DFT results

Crystal & Symmetry & System & Functional & Remark & Result \\
\hline
MoN & P6$_{3}$/mmc & bismuth atom occupying a molybdenum lattice site (site 1 of 2), sublattice concentration 1/16 & PBE & - & density of states within about 0.4 eV of the Fermi level 0.415 states/eV per atom \\
TaWS3Te & P3m1 & N substituting for S (site 3 of 3), 16.7% N & PBE+D3(BJ) & - & density of states within about 0.4 eV of the Fermi level 0.324 states/eV per atom \\
PdNiGaAs & Pmn2$_{1}$ & - & r2SCAN+SOC & - & density of states within about 0.4 eV of the Fermi level 0.334 states/eV per atom \\
CuCr$_{2}$Se$_{4}$ & I4$_{1}$/amd & aluminum atom occupying a copper lattice site, sublattice concentration 1/4 & PBEsol & doubtful: the average over energy may be far from the value at the Fermi level itself, and can even change the other way & density of states within about 0.4 eV of the Fermi level 0.254 states/eV per atom \\
Zr$_{3}$Ti$_{11}$MoN$_{15}$ & Cm & - & r2SCAN+SOC & - & density of states within about 0.4 eV of the Fermi level 0.391 states/eV per atom \\
Fe$_{5}$Co$_{2}$ & Fmmm & platinum atom occupying a cobalt lattice site, 25% platinum-substituted, +1.2% equibiaxial strain in (001) ∥ cubic {110} & PBE & - & density of states within about 0.4 eV of the Fermi level 0.967 states/eV per atom; spin polarisation near the Fermi level -28.57 %; net spin moment of the cell 30.92 μB; largest spin moment on one atom 2.716 μB \\
NbWSe$_{2}$Te$_{2}$ & P3m1 & - & r2SCAN & doubtful: the average over energy may be far from the value at the Fermi level itself, and can even change the other way & density of states within about 0.4 eV of the Fermi level 0.421 states/eV per atom \\
HfWN$_{2}$ & P$\bar{6}$m2 & - & AM05 & - & density of states within about 0.4 eV of the Fermi level 0.388 states/eV per atom \\
MoTiSe$_{2}$Te$_{2}$ & P3m1 & bromine atom occupying a selenium lattice site (next to 3 Ti), sublattice concentration 1/8 & rev-vdW-DF2 & - & density of states within about 0.4 eV of the Fermi level 0.457 states/eV per atom \\
ThNi$_{2}$ & Fd$\bar{3}$m & - & PBEsol & - & density of states within about 0.4 eV of the Fermi level 0.999 states/eV per atom \\
ordered InP$_{0.5}$Sb$_{0.5}$ & P3m1 & with +0.5% equibiaxial strain applied parallel to (0001) & RPBE & - & density of states within about 0.4 eV of the Fermi level 0.045 states/eV per atom \\
Ag$_{2}$CuSn & Pmm2 & gallium atom occupying a tin lattice site (site 1 of 2), with 25% gallium & r2SCAN & - & density of states within about 0.4 eV of the Fermi level 0.258 states/eV per atom \\